compound; symmetry; method; largest long-lived d-shell local moment in the paramagnetic state [Bohr magnetons]; maximum instantaneous local moment of a d shell [Bohr magnetons]
orthorhombic Ga2ZnIr2Co2Fe; Imma, orthorhombic; PBEsol+DMFT; 2.707; 2.888
tetragonal Pt5CrAs; P4/mmm, tetragonal; PBEsol+DMFT; 3.601; 3.821